First-principles data

r2SCAN+rVV10 gives cubic scandium antimonide (100) on top of indium monoselenide (0001) [P6$_{3}$/mmc] a shortest distance across of 3.53 Å and an interface dipole of -0.04 eV.
r2SCAN+rVV10 with HSE06 band edges gives β-Ta$_{2}$N(10-10) on top of hexagonal aluminum nitride (11-20) (remark: this method failed a lab check: a barrier's change between two metals on one substrate) an electron barrier of 2.92 eV and a hole barrier of 2.73 eV.
r2SCAN+rVV10 gives the 2D heterostructure tungsten ditelluride/hafnium disulfide (remark: unreliable, as it has next to no gap) a binding energy of 15.89 meV/Å², a spacing of 3.601 Å and an interface dipole of -0.19 eV.
r2SCAN with HSE06 band edges gives β-Ga$_{2}$O$_{3}$(010) contacted by gold (remark: this method failed its lab check) an electron barrier of 1.45 eV and a hole barrier of 2.74 eV. When Au on Ga2O3 (β) is measured, the Schottky barrier for electrons is 1.98 eV (C-V).
DFT (r2SCAN) gives a film of a-Hf$_{0.8}$Al$_{0.2}$O$_{1.9}$ on indium phosphide (remark: a learned potential made the glass; this method failed its lab check) an insulator density of 7.823 g/cm³ and an insulator's optical permittivity of 3.777.
r2SCAN+rVV10 with HSE06 band edges gives tetragonal zirconia(001) covered by monoclinic HZO(001) [ferroelectric hafnia (100)] a valence offset (film less substrate) of 0.33 eV and a conduction offset (film less substrate) of 0.36 eV.
r2SCAN+rVV10 gives tantalum(110)/corundum-type indium oxide (01−12) (remark: the interface didn't stay intact; this method failed its lab check) a work of separation of 3.81 J/m², a work of adhesion (at most twice the metal's surface energy) of 3.81 J/m² and a contact angle of 71 degrees.
dielectric-dependent PBE0 predicts that amorphous Al0.8Si0.2O1.6 on SiGe (remark: a learned potential made the glass; this method failed its lab check) has a calculated insulator gap of 7.533 eV.
r2SCAN+rVV10 gives nickel(001)/layered boron nitride-type boron nitride (0001) a spacing of 2.29 Å.
HSE06 with spin–orbit coupling predicts that the Hg$_{0.5}$Zn$_{0.125}$Mg$_{0.375}$S$_{0.375}$Se$_{0.5}$Te$_{0.125}$–Zn$_{0.125}$Cd$_{0.5625}$Mg$_{0.3125}$S$_{0.5}$Se$_{0.5}$ heterointerface, pseudomorphic on InP(001) has an electron barrier from the first layer into the second of 0.594 eV, a hole barrier from the first layer into the second of 0.662 eV, a calculated first layer's gap of 1.099 eV and a calculated second layer's gap of 2.354 eV.
r2SCAN+rVV10 with HSE06 band edges gives orthorhombic barium germanate (001) covered by orthorhombic indium vanadate (010) a valence offset (film less substrate) of 0.18 eV and a conduction offset (film less substrate) of -0.67 eV.
r2SCAN+rVV10 gives Cmcm Nb2B3(010) on I41md NbAs(101) a work of separation of 3.50 J/m², a shortest distance across of 2.47 Å and a contact potential of -0.38 eV.